Formula	Space group	Theory	Remark	Formation enthalpy [eV atom⁻¹]
orthorhombic TiRhPdCu	Pmmm	PET-OMAD-S (machine-learned potential)	-	-0.6
monoclinic Hf2ZrSnSe6S2	C2	vdW-DF	doubtful: it includes the strain energy of another functional's geometry	-1.2
rhombohedral Ba3Bi4O9	R32	DFT (r2SCAN)	-	-1.9
cubic YRhSe	F-43m	SevenNet-0 (machine-learned potential)	-	-0.9